Calculated properties

Formula & Space group & System & Theory & Remark & CBM depth below vacuum [eV] & measured \\
\hline
InBP2 & P3m1, trigonal & (11-20)-oriented surface, 3.7-Å-thick slab & DFT (PBE) & - & 4.3 & - \\
CdCl2 (cadmium dichloride) & - & point defect Sb_Cd in a sheet, 25% Sb-doped & DFT (PBEsol) & - & 4.5 & - \\
Zn2PI & R3m, rhombohedral & sheet, 2L & HSE06+D3(BJ) & doubtful & 2.5 & - \\
titanium(IV) oxide-B & - & (001)-oriented surface, 12.7-Å-thick slab & DFT (PBE) & - & 4.4 & TiO2 (phase not stated): electron affinity = 4.2 eV (approximate, solar cell photoanode) \\
In2GaSb3Te9 & - & sheet & DFT (PBEsol) & doubtful & 4.7 & - \\
NaNbS2 & P63/mmc & (10-10) surface, 5.9 Å film & DFT (PBE) & - & 4.0 & - \\
AuGaTe2 & P3m1 & (11-20) surface, 4.4 Å film & DFT-LDA & - & 4.1 & - \\
GaBAl2As2Sb2 & Cm, monoclinic & (010)-oriented surface, 8.0-Å-thick slab & DFT (PBEsol) & - & 4.3 & - \\
InAlB2Sb4 & Cm, monoclinic & (010)-oriented surface, 8.1-Å-thick slab & r2SCAN meta-GGA & - & 4.4 & - \\
KAlF4 (potassium aluminium tetrafluoride) & I-4m2, tetragonal & (100)-oriented surface, 18.3-Å-thick slab & PBE+D3(BJ) & - & 2.5 & - \\
rock-salt YN & Fm-3m & (001) surface, 7.4 Å film & DFT (PBEsol) & - & 3.0 & - \\
ZrSnS4 & Imma, orthorhombic & (110)-oriented surface, 7.6-Å-thick slab & DFT-LDA & - & 5.5 & - \\
rhombohedral moly disulfide & - & sheet, 5L & r2SCAN+rVV10 & doubtful & 4.6 & MoS2 (P63/mmc): electron affinity = 4 eV \\
GeSb2Te4 (GST-124) & R3m, rhombohedral & sheet, 1-layer-thick film & DFT-LDA & doubtful & 4.4 & - \\
BiSbSeS2 & - & sheet & DFT-LDA & doubtful & 5.6 & - \\
Na2ZnGeO4 & C2221, orthorhombic & (110)-oriented surface, 10.9-Å-thick slab & DFT (PBEsol) & - & 2.8 & - \\
ordered Ge0.25Si0.75 & R3m, rhombohedral & (11-20)-oriented surface, 7.8-Å-thick slab passivated with hydrogen & DFT (PBE) & - & 3.5 & - \\
ordered PbSe0.5Te0.5 & R-3m, rhombohedral & (11-20)-oriented surface, 8.9-Å-thick slab & HSE06@PBE & - & 3.6 & - \\
AlBN2 & Cm & (010) surface, 6.7 Å film & HSE06@PBE & - & 2.4 & - \\
MnPtSe4 & - & sheet & DFT-LDA & - & 5.5 & - \\
α-quartz germanium(IV) oxide & - & (0001)-oriented surface, 5.6-Å-thick slab & PBEsol+D3 & - & 6.2 & - \\
Na2BrF & P4/mmm & (110) surface, 14.0 Å film & rSCAN & - & 1.8 & - \\
NaBiS2 (sodium bismuth disulfide) & R-3m, rhombohedral & (11-20)-oriented surface, 8.0-Å-thick slab & r2SCAN+D3(BJ) & - & 2.8 & - \\
ordered Mg0.75Zn0.25O & P4/mmm, tetragonal & (110)-oriented surface, 4.2-Å-thick slab & DFT (PBE) & - & 2.6 & - \\
LiOH (anhydrous lithium hydroxide) & P4/nmm, tetragonal & sheet, 2L & DFT (PBE) & - & 0.7 & - \\
rock-salt thallium monoiodide & - & (110)-oriented surface, 15.1-Å-thick slab & PBE0@PBE & - & 2.5 & TlI (Cmcm): electron affinity = 3 eV \\
Ge3Si2C & Imm2 & (100) surface, 3.6 Å film & DFT (PBEsol) & - & 4.4 & - \\
WSSe & R3m, rhombohedral & sheet, 2L & MS2 & doubtful & 4.8 & - \\
ScN (scandium(III) nitride) & - & (001) film, ~11 Å thick, outermost Sc replaced by In & HSE06 hybrid DFT & - & 3.2 & - \\
ordered In0.5Ga0.5Sb & P3m1, trigonal & (11-20)-oriented surface, 8.9-Å-thick slab & DFT (PBEsol) & - & 3.9 & - \\
monoclinic dicopper tin trisulfide & - & (010)-oriented surface, 11.4-Å-thick slab & PBE+D3 & - & 4.8 & - \\
2H-tungsten(IV) telluride & - & sheet, 3L & vdW-DF-cx & - & 3.8 & - \\